Calculated properties

| Crystal | Space group | Case | Method | Remark | Result |
|---|---|---|---|---|---|
| HfZrTiN3 | Imm2 | (010)-oriented surface, d_slab = 8.9 Å | PBE | doubtful: it includes the strain energy of another functional's geometry | surface energy 1.38 J/m2 |
| PtPdSi2 | P2_1/m | V_Pd (q = 0), 32-site supercell, all Δμ = 0 relative to the elemental phases | PBEsol | doubtful | formation energy 1.84 eV |
| hexagonal Laves phase ZrAl2 | - | (10-10)-oriented surface, d_slab = 4.6 Å | PBEsol | - | work function 3.90 eV |
| fcc Ca | Fm-3m | (110) surface, 9.6 Å film | PBEsol | - | surface energy 0.59 J/m2 |